First-principles data

t-HfO2, (100) face, thickness t = 5.3 Å | DFT-PBEsol | nearest-neighbor distance averaged over all atoms 2.089 Å | extent of the slab's atomic coordinates along the surface normal 3.659 Å | smallest interatomic separation 2.043 Å
rhombohedral ordered CdS0.5Se0.5 (No. 166), (11-20) face, thickness t = 4.0 Å | DFT-PBE | nearest-neighbor distance averaged over all atoms 2.539 Å | extent of the slab's atomic coordinates along the surface normal 2.532 Å | smallest interatomic separation 2.512 Å